When GeSi₅C₆ in Pmm2 is calculated with PET-OMAD-S (machine-learned potential), the shear modulus (Hill average) is 166.2 GPa, the Young's modulus (Hill average) is 393.3 GPa, the Poisson's ratio (Hill average) is 0.183, the Vickers hardness (empirical estimate) is 25.10 GPa, the longitudinal speed of sound in a polycrystal is 10.73 km/s and the transverse speed of sound in a polycrystal is 6.680 km/s.